According to r2SCAN+rVV10, an adsorbed Ti monomer at a type-B step (triangular microfacet) on Mg(0001) (remark: this method missed its lab check on metal adatoms; the adatom is metastable, as it's lower once it enters or rearranges the surface) has an adsorption energy of the adatom attached to the step from the lower terrace, free-atom reference (negative = bound) of -2.866 eV.
According to RPBE, a single Zn adatom at a B step (with a triangular microfacet) of Ru(0001) (remark: the same calculation in r2SCAN+rVV10 missed its lab check on metal adatoms) has an adsorption energy of the adatom attached to the step from the lower terrace, free-atom reference (negative = bound) of -1.591 eV.
According to r2SCAN+rVV10, a single Nb adatom at an A step (with a square microfacet) of Pt(111) (remark: this method missed its lab check on metal adatoms; the adatom is metastable, as it's lower once it enters or rearranges the surface; the slab's magnetism may be an artefact) has an adsorption energy of the adatom attached to the step from the lower terrace, free-atom reference (negative = bound) of -8.366 eV.
At the GGA-PBEsol level, a lone aluminum adatom at an A step on Al(111) whose edge has silver in every second site (remark: the same calculation in r2SCAN+rVV10 missed its lab check on metal adatoms; the adatom is metastable, as it's lower once it enters or rearranges the surface; the added element's arrangement is assumed) shows an adsorption energy of the adatom attached to the step from the lower terrace, free-atom reference (negative = bound) of -3.635 eV.
At the GGA-PBEsol level, an adsorbed Bi monomer at a type-B step (triangular microfacet) on Ir(111) (remark: the same calculation in r2SCAN+rVV10 missed its lab check on metal adatoms) shows an adsorption energy of the adatom attached to the step from the lower terrace, free-atom reference (negative = bound) of -5.319 eV.
According to r2SCAN+rVV10, a single Ta atom adsorbed at a close-packed step of Nb(110) (remark: this method missed its lab check on metal adatoms; the slab's magnetism may be an artefact) has an adsorption energy of the adatom attached to the step from the lower terrace, free-atom reference (negative = bound) of -7.476 eV.
At the RPBE level, a single Pd atom adsorbed at a close-packed step of Rh(100) (remark: the same calculation in r2SCAN+rVV10 missed its lab check on metal adatoms) shows an adsorption energy of the adatom attached to the step from the lower terrace, free-atom reference (negative = bound) of -3.360 eV.
According to r2SCAN+rVV10, the isolated Ta adatom on Zr(0001) at an A step (square microfacet) (remark: this method missed its lab check on metal adatoms; the adatom is metastable, as it's lower once it enters or rearranges the surface; the slab's magnetism may be an artefact) has an adsorption energy of the adatom attached to the step from the lower terrace, free-atom reference (negative = bound) of -6.740 eV.